process Zr(O)H<sub>2</sub>(g) + e⁻ → Zr(O)H(g) + H⁺(g) + 2e⁻
functional: r²SCAN-D4//ωB97X-D3(BJ)
remark: not checked against measurements
thermochemical threshold at 0 K: 16.45 eV

dissociative electron attachment to gas-phase SF<sub>2</sub>Cl yielding SF<sub>2</sub>⁻ + Cl
functional: CCSD(T)//ωB97X-D3(BJ)
remark: not checked against measurements
thermochemical threshold at 0 K: -0.51 eV

dissociation of an isolated WF<sub>4</sub>(NH<sub>2</sub>) molecule into WF<sub>3</sub>(NH<sub>2</sub>) and F⁻ upon capture of a free electron
functional: B2GP-PLYP-D3(BJ)//ωB97X-D3(BJ)
remark: not checked against measurements
thermochemical threshold at 0 K: 1.94 eV

gas-phase ion-pair formation e⁻ + GeH3(tBu) → GeH2(tBu)⁺ + H⁻ + e⁻
functional: B2GP-PLYP-D3(BJ)//ωB97X-D3(BJ)
remark: not checked against measurements
thermochemical threshold at 0 K: 9.98 eV

gas-phase dissociative electron attachment e⁻ + Sn(vinyl)3 → Sn(vinyl)2⁻ + C2H3
functional: r²SCAN-D4//ωB97X-D3(BJ)
remark: not checked against measurements
thermochemical threshold at 0 K: 0.55 eV

dissociation of an isolated ZrF<sub>2</sub>(OH) molecule into ZrF(OH) and F⁻ upon capture of a free electron
functional: r²SCAN-D4//ωB97X-D3(BJ)
remark: not checked against measurements; a ground state's spin is unsure
thermochemical threshold at 0 K: 3.64 eV

gas-phase RuCl2(CO)⁺ production via e⁻ + RuCl2(CO)2 → RuCl2(CO)⁺ + CO + 2e⁻
functional: ωB97M-V//ωB97X-D3(BJ)
remark: not checked against measurements; a ground state's spin is unsure
thermochemical threshold at 0 K: 10.67 eV

gas-phase dissociative electron attachment e⁻ + GeH(NMe2) → Ge(NMe2)⁻ + H
functional: B2GP-PLYP-D3(BJ)//ωB97X-D3(BJ)
remark: not checked against measurements; a ground state's spin is unsure
thermochemical threshold at 0 K: 2.62 eV

dissociative attachment process e + MoCl(CO)3 → Cl⁻ + Mo(CO)3 in the gas phase
functional: ωB97M-V//ωB97X-D3(BJ)
remark: not checked against measurements
thermochemical threshold at 0 K: 0.19 eV

gas-phase ion-pair formation e⁻ + In(tBu)2 → In(tBu)⁻ + tBu⁺ + e⁻
functional: ωB97M-V//ωB97X-D3(BJ)
remark: not checked against measurements
thermochemical threshold at 0 K: 7.07 eV

process NbH(g) + e⁻ → Nb⁺(g) + H(g) + 2e⁻
functional: ωB97M-V//ωB97X-D3(BJ)
remark: not checked against measurements; an atom's spin-orbit lowering may be too small
thermochemical threshold at 0 K: 9.25 eV

dissociative electron attachment to gas-phase TiF<sub>3</sub>(NH<sub>2</sub>) yielding TiF<sub>2</sub>(NH<sub>2</sub>)⁻ + F
functional: PBE0-D3(BJ)//ωB97X-D3(BJ)
remark: not checked against measurements; a ground state's spin is unsure
thermochemical threshold at 0 K: 5.23 eV

gas-phase dissociative ionization e⁻ + In(allyl)3 → In(allyl)2 + allyl⁺ + 2 e⁻
functional: ωB97M-V//ωB97X-D3(BJ)
remark: not checked against measurements
thermochemical threshold at 0 K: 9.93 eV

gas-phase dissociative ionization e⁻ + Mo(acac)2 → Mo(acac) + acac⁺ (rearranged) + 2 e⁻, acac: acetylacetonato
functional: r²SCAN-D4//ωB97X-D3(BJ)
remark: not checked against measurements; a ground state's spin is unsure
thermochemical threshold at 0 K: 13.85 eV

gas-phase dissociative ionization e⁻ + CrO2Me2 → CrO2Me⁺ (rearranged) + CH3 + 2 e⁻
functional: r²SCAN-D4//ωB97X-D3(BJ)
remark: not checked against measurements; the double hybrid and the other functionals disagree
thermochemical threshold at 0 K: 10.71 eV

gas-phase ion-pair formation e⁻ + HNiPr2 → NHiPr⁺ (rearranged) + iPr⁻ + e⁻, parent molecule: diisopropylamine
functional: r²SCAN-D4//ωB97X-D3(BJ)
remark: not checked against measurements
thermochemical threshold at 0 K: 8.33 eV